Computed values

substitutional Cl on the Si site at the Si-terminated CoSi2(111)/Ru(0001) coincidence interface (Si-site substitution 1.0 Å from the interfacial plane, one impurity atom per 0.86 nm², supercell of 7:13 surface unit cells, 5.2° in-plane rotation, 2% and 2% strain applied to Ru) was studied in DFT (r2SCAN) (remark: not checked against measurements; an idealized interface, with no sites tried inside the Ru), where its energy change on moving the solute from a substitutional site in bulk CoSi2 to the segregation site equals -0.53 eV.
interstitial O at the Σ23 (5 -14 3)/(-5 -13 6) asymmetric GB of bcc Mo, θ = 40.5° (stability rank 63 (of 86 sites, from the most stable down) by ML interatomic potential, 0.66 solute atoms per nm² of area) was studied in LAK + Landauer transport (remark: the same calculation in r2SCAN missed its lab check on pure metals' clean boundaries; it moved off that site as it relaxed), where its excess specific resistance relative to the clean boundary equals 0.093 fΩ m², its resistance-area product equals 1.07 fΩ m², its mean probability of electron backscattering into the (5 -14 3) grain for incidence from that grain equals 56.0 %, its mean probability of electron backscattering into the (-5 -13 6) grain for incidence from that grain equals 55.2 % and its Landauer conductance per unit area equals 0.5204 ×10¹⁵ S/m².
Within ωB97M-V//ωB97X-D3(BJ), gaseous MoO2Me (name: methyldioxomolybdenum) (remark: not checked against measurements) is found to have a vertical ionization energy of 8.91 eV, an IP_ad of 8.64 eV and a vertical electron affinity (VEA) of 1.59 eV.
Within r²SCAN-D4/SMD//B3LYP-D4, aqueous-phase scission of the indium–nitrogen bond in In(OH)2(H2O)-NHIn(OH)2(H2O) (a molecular model for InN) by the OH⁻ ion (explicit solvation by 3 extra waters, 1 molar etchant, hydrolytic mechanism) (remark: this method missed its lab check; the change with temperature is unreliable; the metal has fewer neighbors than in many solids, so may react far more easily than its film; the metal may hold too few waters; ωB97M-V's barriers on metals are below measured ones; forms with a further bridge, which can be much lower, were left out) is found to have a log10 of the pseudo-first-order Eyring rate constant per bond in s⁻¹ at 80 °C and 1 mol/L etchant of 4.8.
the aqueous cleavage of the Si-Ge bond of Si(GeH3)(OH)2-GeH3 (a cluster model of SiGe) by OH⁻ (3 further explicit waters, etchant at 1 mol/L, associative path) was studied in LC-ωPBE-D3(BJ)/SMD//B3LYP-D4 (remark: this method missed its lab check; in ωB97M-V/SMD it lies below a neighboring minimum, so is no barrier from that side), where its ΔG of TS2 vs. separated reactants (Si–Ge cleavage, 25 °C) equals 13.1 kJ mol⁻¹.
The reaction N-H* + Hf(MeCp)2Me(OMe) → N-Hf(MeCp)2Me* + MeOH (Hf(MeCp)2Me(OMe) = methoxo(methyl)bis(methylcyclopentadienyl)hafnium) on non-crystalline Si3N4 with 4.3 surface NH2 and 4.3 surface NH per square nanometer (cell footprint 1.16 nm²) was studied in HSE06-D3(BJ)//r²SCAN+rVV10 (remark: not checked against measurements; its edge-sharing tetrahedra may be unusually reactive; one patch of a glass that a learned potential made; the slab has a lower form), where its adsorbed-product state energy with respect to the isolated reactants equals -0.71 eV, its reaction energy from the separated reactants to the separated products equals -0.44 eV and its energy cost of desorbing the volatile by-product equals 0.27 eV.
Mg on Al's site in rhombohedral LaAlO3 (R-3c) (in its lowest form at each charge) was studied in DD-r²SCAN (remark: rough, as the host's stress is far from linear; not checked against measurements), where its linear pressure coefficient of ε(0/-1) − E_VBM equals -3 meV/GPa and its linear pressure coefficient of E_CBM − ε(0/-1) equals -5 meV/GPa.
SiFI_ad → SiI_ad + F_ad on IrSi (011) (Si-terminated, axes b < a < c) was studied in harmonic transition-state theory on rev-vdW-DF2 (remark: this method missed its lab check on barriers), where its decadic logarithm of the forward rate coefficient in s⁻¹ at 200 °C equals 7.1, its decadic logarithm of the forward rate coefficient in s⁻¹ at 300 °C equals 8.1 and its decadic logarithm of the forward rate coefficient in s⁻¹ at 400 °C equals 8.7.